Calculated properties

[DFT-r2SCAN] Ti3In (Pm-3n), neutral V_In center, 32-atom cell: average outward displacement of the defect's nearest neighbors = -0.038 Å, maximum host-atom displacement Δr_max = 0.038 Å
[DFT-r2SCAN] In3BN4 (P-43m), neutral In vacancy, 64-atom cell: theoretical energy of the lowest unoccupied state relative to the highest occupied state = 0.000 eV